1. Cu3MgGeTc3O12 [#146]: r²SCAN+U formation enthalpy -1.56 eV per atom
2. YZrNi2Si2 [P63/mmc]: r²SCAN formation enthalpy -0.85 eV per atom
3. Cs3CoFe3O8 [#1]: r²SCAN+U formation enthalpy -1.62 eV per atom
4. MoS [#6], ISPIN = 1: r²SCAN+rVV10 formation enthalpy -0.67 eV per atom
5. MgWMo2Se6 [#12]: r²SCAN+rVV10 formation enthalpy -0.74 eV per atom
6. ScSnSbS5 [P63mc]: r²SCAN+rVV10 formation enthalpy -0.78 eV per atom
7. MnP-type RhSb: r²SCAN formation enthalpy -0.52 eV per atom
8. MgIrAs2Se6 [#61]: r²SCAN+rVV10 formation enthalpy -0.42 eV per atom
9. CoNi2Sn2 [#62]: r²SCAN formation enthalpy -0.09 eV per atom
10. CuTiF6 [#2]: r²SCAN+U formation enthalpy -2.97 eV per atom
11. Cr2O3 [#167]: r²SCAN formation enthalpy -2.44 eV per atom [experimental value: formation enthalpy -1139.7 kJ/mol (298 K)]
12. CuAs3 [I-42d]: r²SCAN+rVV10 formation enthalpy 0.05 eV per atom